Computed values

Formula  Case  Theory  Remark  Result
hydroxylated m-ZrO₂(-111) with 4.5 bridging OH/nm²  reaction C3H9OSi* + H* → C3H10OSi at a full inhibitor layer of (dimethylamino)trimethylsilane (bound by SiMe3(NMe2) + H* → SiC3H9* + C2H7N; 3.0 per nm²), 1.33 nm² of surface per supercell  HSE06-D3(BJ)//r²SCAN+rVV10  r2SCAN+rVV10 missed its lab check on layers' densities and losses  kinetic barrier 0.59 eV; ΔE_rxn to the adsorbed products 0.58 eV; ΔE_r (gaseous product desorbed) 2.18 eV; desorption energy E_des of the gas-phase product 1.61 eV
H-passivated Si(110)  reaction Si2H6(g) + H* → SiH3* + SiH4(g) (exchange with a surface group; the molecule's Si atom gives one of its own H atoms to the leaving group, and takes the surface's) at a surface Si atom, slab model with a 1.25 nm² lateral cell  ωB97M-V//r²SCAN+rVV10  not checked against measurements  barrier height referenced to the adsorbed state 1.84 eV; transition-state energy relative to the separated reactants 1.56 eV; E_a,rev (from adsorbed products) 2.01 eV; maximum uphill energy along the full pathway through desorption, from any state to any later one 1.84 eV
Pt(111) with 0.9 Cl per nm² on its terrace  etch step *PtCl3 + *Cl → PtCl4(g) (the Pt is an adatom, and takes Cl from the terrace), 1.07 nm² cell  rev-vdW-DF2//r²SCAN+rVV10  not checked against measurements; its electronic state is in doubt  forward activation energy 0.48 eV; reverse activation barrier relative to the adsorbed products 0.45 eV
α-cristobalite SiO₂(101) terminated by 4.9 non-geminal single silanol groups per nm²  reaction Hf-O-H* + Zr(NMe2)4 → Hf-O-Zr(NMe2)3* + HNMe2 (next cycle's ligand exchange; following O-H* + HfCl4 → O-HfCl3* + HCl and then O-HfCl3* + H2O → O-HfCl2(OH)* + HCl and then O-HfCl2(OH)* + H2O → O-HfCl(OH)2* + HCl and then O-HfCl(OH)2* + H2O → O-Hf(OH)3* + HCl; the grafted Hf is bonded to one O and one OH of the surface), slab model with a 1.63 nm² lateral cell  RPBE//r²SCAN+rVV10  r2SCAN+rVV10 missed its lab check on barriers  barrier height referenced to the adsorbed state 0.13 eV; transition-state energy relative to the separated reactants 0.25 eV; E_a,rev (from adsorbed products) 0.95 eV; maximum uphill energy along the full pathway through desorption, from any state to any later one 0.29 eV
amorphous Si3N4 with 4.3 F and 4.3 NH per nm²  reaction RuO4 → RuO4* (in which the surface's N-Si bond parts), 1.16 nm² cell  HSE06-D3(BJ)//r²SCAN+rVV10  r2SCAN+rVV10 missed its lab check on barriers; its edge-sharing tetrahedra may be unusually reactive; its electronic state is in doubt; one patch of a glass that a learned potential made; the slab has a lower form  surface reaction barrier starting from the adsorbed state 1.42 eV; transition-state energy relative to the separated reactants 0.79 eV
Si₀.₅Ge₀.₅(100)(2×1) with two H per dimer (one on each atom)  etch step (*Ge)(*GeH)(*Si)SiF + HF(g) → (*Ge)(*GeH)SiF2 + *SiH (HF breaking the Si-Si back bond), initial d(Si–F) = 1.61 Å, d(Si–Si) = 2.36 Å, d(Si–Ge) = 2.40 and 2.46 Å at the reacting Si, 2.36 Å bond cleaved, 1.22 nm² supercell  rev-vdW-DF2//r²SCAN+rVV10  r2SCAN+rVV10 missed its lab check on barriers; one random arrangement of the alloy  E_act (adsorbed reactants → TS) 1.49 eV; transition-state energy relative to the separated reactants 1.14 eV; back-reaction barrier 1.98 eV
amorphous RuO₂ film on Ru(0001) bearing 3.8 OH/nm² (model of the native oxide on Ru)  reaction OH* + H2 → H* + H2O, 1.57 nm² of surface per supercell  optB88-vdW//r²SCAN+rVV10  r2SCAN+rVV10 missed its lab check on barriers; its electronic state is in doubt; one patch of a glass that a learned potential made  surface reaction barrier starting from the adsorbed state 0.61 eV; transition-state energy relative to the separated reactants 0.46 eV
amorphous WO₃ with 4.1 × 10¹⁴ OH/cm² (model of W native oxide)  reaction O-H* + MoCl5 → O-MoCl4* + HCl, 1.46 nm² of surface per supercell  HSE06-D3(BJ)//r²SCAN+rVV10  r2SCAN+rVV10 missed its lab check on barriers; a lower path may exist; one patch of a glass that a learned potential made  surface reaction barrier starting from the adsorbed state 1.22 eV; transition-state energy relative to the separated reactants -0.25 eV
otherwise clean GaAs(001) with the β2(2×4) reconstruction  reaction Ga(CH3)2* → GaCH3* + CH3* (decomposition of an adsorbed fragment; the group's CH3 moves to a surface Ga atom that is two bonds from its site, and its Ga atom bonds to a surface As atom that is bonded to its site) at a threefold atom at the trench's edge and the dimer atom that it bears (Ga-CH3 and As-Ga(CH3)2), slab model with a 2.55 nm² lateral cell  rev-vdW-DF2//r²SCAN+rVV10  r2SCAN+rVV10 missed its lab check on barriers; the surface rearranged as it relaxed  activation energy barrier (E_a) 1.22 eV; reverse barrier height E_b,rev 0.85 eV
Ir(111) with 5.9 Cl per nm² on its terrace  etch step *IrCl2 + *Cl → IrCl3(g) (the Ir is an adatom, and takes Cl from the terrace), 1.02 nm² cell  rev-vdW-DF2//r²SCAN+rVV10  not checked against measurements  forward activation energy 0.24 eV; reverse activation barrier relative to the adsorbed products 0.50 eV
Cu₂O(100) model of the Cu native oxide, with 5.6 bridging OH sites per nm²  reaction MoO2Br2 → MoO2Br* + Br* (with one of the surface's OH pulled off it and onto the Mo), 1.43 nm² of surface per supercell  rev-vdW-DF2//r²SCAN+rVV10  r2SCAN+rVV10 missed its lab check on barriers; an electron probably moves on adsorption; its electronic state is in doubt  surface reaction barrier starting from the adsorbed state 0.34 eV
amorphous Al2O3 with 7.2 F per nm²  ligand transfer F* + HCl → Cl* + HF, which hands Cl to a top Al atom (originally bonded to 2 O and 2 F), 1.11 nm² cell  RPBE//r²SCAN+rVV10  r2SCAN+rVV10 missed its lab check on barriers; a lower path may exist; one patch of a glass that a learned potential made; the barrier may be largely the molecule's release from another site; the surface is metastable, as it has a lower form  E(TS) − E(adsorbed state) 0.64 eV; transition-state energy relative to the separated reactants 0.44 eV; reverse activation barrier relative to the adsorbed products 0.24 eV; effective activation energy E_a,eff (largest uphill climb from any state to a later one, desorption included) 0.64 eV
Ru(0001) with 1.0 Br per nm² on its terrace  etch step *Ru + *Br → RuBr(g) (the Ru is an adatom, and takes Br from the terrace), 1.01 nm² cell  RPBE//r²SCAN+rVV10  not checked against measurements; a structure isn't fully relaxed  forward activation energy 0.36 eV
otherwise clean Ge(001)-2×1 at ε∥ = +1.5%  reaction Cl* + H* → HCl(g) (recombinative desorption) at neighbouring atoms of two dimers in one row (Ge-Cl and Ge-H), slab model with a 2.64 nm² lateral cell  rev-vdW-DF2//r²SCAN+rVV10  r2SCAN+rVV10 missed its lab check on barriers  activation energy barrier (E_a) 1.20 eV; E_a,rev (from adsorbed products) 0.04 eV; maximum uphill energy along the full pathway through desorption, from any state to any later one 1.48 eV
bare (111) face of copper  reaction Hthd → thd* + H* (by O-H scission; Hthd = 2,2,6,6-tetramethyl-3,5-heptanedione (enol)), 1.48 nm² of surface per supercell  optB88-vdW//r²SCAN+rVV10  r2SCAN+rVV10 missed its lab check on barriers  surface reaction barrier starting from the adsorbed state 1.18 eV; transition-state energy relative to the separated reactants 0.24 eV
hydroxylated monoclinic HfO2(-111), with 2.3 terminal OH and 2.3 bridging OH per nm²  reaction O-H* + O-Hf(NEt2)3* → (O)2Hf(NEt2)2* + HNEt2 (later ligand exchange; following O-H* + Hf(NEt2)4 → O-Hf(NEt2)3* + HNEt2; the grafted Hf is bonded to two O of the surface), 1.31 nm² cell  HSE06-D3(BJ)//r²SCAN+rVV10  r2SCAN+rVV10 missed its lab check on barriers; a higher saddle may lie on the way  activation energy barrier (E_a) 0.77 eV; E_a,rev (from adsorbed products) 0.46 eV; maximum uphill energy along the full pathway through desorption, from any state to any later one 1.25 eV
(100) surface of β-ZrF₄  ligand transfer F* + AlCl(CH3)2 → Cl* + AlF(CH3)2, which hands Cl to a top Zr atom (originally bonded to 6 F; already with 1 Cl in place of as many F), periodic surface cell, 1.54 nm² in area  r²SCAN+rVV10  this method missed its lab check on barriers; a higher saddle may lie on the way; a lower path may exist  E(TS) − E(adsorbed state) 0.61 eV; transition-state energy relative to the separated reactants -1.16 eV; reverse activation barrier relative to the adsorbed products 0.51 eV; effective activation energy E_a,eff (largest uphill climb from any state to a later one, desorption included) 2.18 eV
otherwise H-covered (0001) surface of 4H-SiC  reaction Al(CH3)3(g) → Al(CH3)2* + CH3* (dissociative adsorption) at two neighbouring top atoms (bare Si and bare Si), slab model with a 0.98 nm² lateral cell  r²SCAN+rVV10  this method missed its lab check on barriers; a spin crossing wasn't calculated; no saddle was found  activation barrier relative to the start of the reaction pathway 0.00 eV
bare (110) face of tungsten  reaction CHO2* → CHO* + O* at a full inhibitor layer of HCOOH (bound by HCOOH → CHO2* + ½ H2; 7.4 per nm²), 1.48 nm² of surface per supercell  RPBE//r²SCAN+rVV10  r2SCAN+rVV10 missed its lab check on layers' densities and losses; a higher saddle may lie on the way  kinetic barrier 1.77 eV
Si₄₄N₆₂H₂₆ model of a-SiN:H with 20% hydrogen content  reaction Si-H + HBr → Si-Br + H2 of one molecule with one Si-H bond, at the bond giving the lowest saddle point located  r²SCAN on r²SCAN+rVV10 geometries  barely checked against measurements; the glass is a bond-switching model; probably about 0.2 eV too low, to judge by coupled cluster on molecules; the molecule may have easier ways to react  activation energy E_a from the lowest-energy pre-reaction state at the bond 1.52 eV
amorphous InGaZnO₄ with 6.9 OH groups per square nanometer  reaction O-H* + O-AlMe2* → (O)2AlMe* + CH4 (later ligand exchange; following O-H* + AlMe3 → O-AlMe2* + CH4; the grafted Al is bonded to one O and one OH of the surface), slab model with a 1.16 nm² lateral cell  HSE06-D3(BJ)//r²SCAN+rVV10  r2SCAN+rVV10 missed its lab check on barriers; one patch of a glass that a learned potential made  activation energy barrier (E_a) 1.06 eV; E_a,rev (from adsorbed products) 1.67 eV
2×1 reconstruction of the clean Ge(001) surface  reaction SiH3CH3(g) → SiH2CH3* + H* (dissociative adsorption; SiH2CH3 goes to the Ga atom and H to the Ge atom) at the two atoms of one dimer (bare Ge and bare Ga), slab model with a 2.56 nm² lateral cell  rev-vdW-DF2//r²SCAN+rVV10  r2SCAN+rVV10 missed its lab check on barriers; one fragment hasn't reached its own site  barrier height referenced to the adsorbed state 0.77 eV; transition-state energy relative to the separated reactants 0.40 eV; overall reaction barrier, maximum energy rise from any state to a subsequent state 0.77 eV
bixbyite In₂O₃(111) ALD starting surface with 3.4 bridging hydroxyls (OH) per nm²  reaction O-H* + SiMe3(NMe2) → O-SiMe3* + HNMe2 (first ligand exchange), slab model with a 1.78 nm² lateral cell  rev-vdW-DF2//r²SCAN+rVV10  r2SCAN+rVV10 missed its lab check on barriers; a lower path may exist; the saddle may be that of another motion  barrier height referenced to the adsorbed state 0.78 eV; transition-state energy relative to the separated reactants -0.10 eV; E_a,rev (from adsorbed products) 0.59 eV; maximum uphill energy along the full pathway through desorption, from any state to any later one 0.78 eV
clean Si(001)-2x1 with its in-plane lattice constant changed by −3.0%  reaction Sn (second layer) + Si (top layer) → Sn (top layer) + Si (second layer) (direct exchange between the top two layers; the two bonded atoms swap places directly, with no adatom or vacancy to help), slab model with a 2.22 nm² lateral cell  rev-vdW-DF2//r²SCAN+rVV10  not checked against measurements  activation energy barrier (E_a) 0.82 eV; reverse barrier height E_b,rev 1.68 eV
clean (11-20) surface of GaN  reaction Ge (adatom) + Ga (top layer) → Ge (top layer) + Ga (adatom) (an adatom's exchange into the top layer), slab model with a 1.14 nm² lateral cell  RPBE//r²SCAN+rVV10  not checked against measurements  activation energy barrier (E_a) 1.03 eV; reverse barrier height E_b,rev 1.55 eV; overall reaction barrier, maximum energy rise from any state to a subsequent state 1.07 eV
H-precovered Si(001)-(2×1), reaction site excepted, with one As atom as the nearest non-bonded top-layer neighbour of like type  reaction SiH2Cl2(g) → SiH2Cl* + Cl* (dissociative adsorption) at the two atoms of one dimer (bare Si and bare Si), no hydrogen adsorbed on arsenic, 2.36 nm^2 supercell  RPBE//r²SCAN+rVV10  r2SCAN+rVV10 missed its lab check on barriers  barrier height referenced to the adsorbed state 0.09 eV; transition-state energy relative to the separated reactants 0.18 eV; reverse barrier height E_b,rev 1.86 eV; overall reaction barrier, maximum energy rise from any state to a subsequent state 0.18 eV
diamond(111), with one H on each top C atom  etch step (*C)3CH + H2O(g) → (*C)3C(OH) + H2(g) (H2O replacing H), periodic surface cell, 0.88 nm² in area  r²SCAN+rVV10  this method missed its lab check on barriers  E(TS) − E(adsorbed state) 4.09 eV; transition-state energy relative to the separated reactants 3.97 eV; reverse activation barrier relative to the adsorbed products 3.19 eV; effective activation energy E_a,eff (largest uphill climb from any state to a later one, desorption included) 4.09 eV
amorphous Si₂₈B₆P₄O₇₅ (BPSG, 3 B : 2 P : 14 Si)  reaction Si-O + HF → Si-F + H-O of one molecule with one Si-O bond, at the bond giving the lowest saddle point located  rev-vdW-DF2 on r²SCAN+rVV10 geometries  barely checked against measurements; the glass is a bond-switching model; probably about 0.2 eV too low, to judge by coupled cluster on molecules  activation energy E_a from the lowest-energy pre-reaction state at the bond 0.86 eV
AlN(0001) with 0.75 ML NH₂ and 0.25 ML NH₃ on the top-layer Al sites  etch step *Al + *NH2 + HCl(g) → *Al-Cl + NH3(g) (HCl turning NH2 into NH3), simulation box with 1.00 nm² in-plane area  HSE06-D3(BJ)//r²SCAN+rVV10  not checked against measurements; a higher saddle may lie on the way; a lower path may exist; the polar slab has an unscreened field; the saddle covers only a later part of the step; the saddle may be that of another motion  E_a from the start of the path 1.32 eV; transition-state energy relative to the separated reactants 0.32 eV
Nb(110) bearing 0.8 terrace F per nm²  etch step *NbF3 + *F → NbF4(g) (the Nb is an adatom, and takes F from the terrace), periodic surface cell, 1.23 nm² in area  RPBE//r²SCAN+rVV10  not checked against measurements; a higher saddle may lie on the way  forward activation energy 0.44 eV; reverse activation barrier relative to the adsorbed products 0.01 eV
bare (111) face of rhodium  reaction BuSH → SBu* + H* (by S-H scission; BuSH = butanethiol), 0.99 nm² of surface per supercell  RPBE//r²SCAN+rVV10  r2SCAN+rVV10 missed its lab check on barriers; its electronic state is in doubt; r2SCAN+rVV10's magnetism here may be an artefact  surface reaction barrier starting from the adsorbed state 0.29 eV; transition-state energy relative to the separated reactants -0.02 eV
clean Si0.25Ge0.75(001)-2×1, strained to the lattice of Si (−3.0%)  reaction Si2H6(g) → Si2H5* + H* (dissociative adsorption) at the two atoms of one dimer (bare Si and bare Si), 2.36 nm² cell  r²SCAN+rVV10  this method missed its lab check on barriers; one random arrangement of the alloy  barrier height referenced to the adsorbed state 0.27 eV; transition-state energy relative to the separated reactants -0.37 eV; reverse barrier height E_b,rev 2.13 eV; overall reaction barrier, maximum energy rise from any state to a subsequent state 0.27 eV